First-principles data

Crystal	System	Theory	Remark	Result
thermally driven ALD of Ru on Ru(101̄5) with ruthenium 2,4-pentanedionate, Ru(C5H7O2)3, followed by O₂	doses: 10 Pa for 2 s then 100 Pa for 10 s, with 5 s purges, acac: acetylacetonate	a mean-field microkinetic model on RPBE//rev-vdW-DF2 (worse than guessing on published processes)	this model missed its lab check; every site acts as a step edge in the model; the precursor already loosens a ligand as it lands; the model has no sink for the precursor's carbon, so any that stays limits growth; saturation is unsure, as dense layers rebuild the surface; no growth of Ru, with solid RuO2 favoured; that may be false, as this functional puts deposition too far uphill	net per-cycle Ru growth at 100 °C 0.00 atoms/nm²
RuCl₄/Si₂H₆ thermal ALD process for RuSi on Ru/Si-terminated RuSi(110) (CsCl structure)	doses: 10 Pa for 2 s then 100 Pa for 10 s, with 5 s purges	a mean-field microkinetic model on r²SCAN+rVV10//rev-vdW-DF2 (worse than guessing on published processes)	this model missed its lab check; growth from the precursor alone may be false; some by-products' volatility is assumed; the precursor may be bound too weakly, as this method favours another spin; self-limited growth, off the film's composition; the amount may depend on the film's assumed reach; the outcome rests on a by-product's vapour pressure, which is very unsure	net per-cycle Ru growth at 400 °C 25 atoms/nm²; net per-cycle Si growth at 400 °C 38 atoms/nm²